inverse spinel MgGa2O4 [Imma], Li on Mg's site; r²SCAN with HSE06 band edges (remark: further charges may be stable); E_ZPL (electron capture, initial charge 0): 2.99 eV; Franck-Condon shift d_FC for capture of an electron by a center of charge 0: 1.18 eV; ⟨ħω⟩ (e⁻ capture, initial q = 0): 58 meV; Huang–Rhys factor S (lower bound, electron capture, q = 0): 20.3; classical electron capture barrier ΔE_b (initial charge 0): 0.70 eV; photoluminescence peak energy for radiative recombination of a conduction-band electron with the defect in charge state 0: 1.81 eV
AgCd2AlO4 [I-42m], Ag vacancy; r²SCAN with HSE06 band edges (remark: further charges may be stable); E_ZPL (electron capture, initial charge 0): 0.43 eV; Franck-Condon shift d_FC for capture of an electron by a center of charge 0: 0.54 eV; ⟨ħω⟩ (e⁻ capture, initial q = 0): 48 meV; Huang–Rhys factor S (lower bound, electron capture, q = 0): 11.4; classical electron capture barrier ΔE_b (initial charge 0): 0.01 eV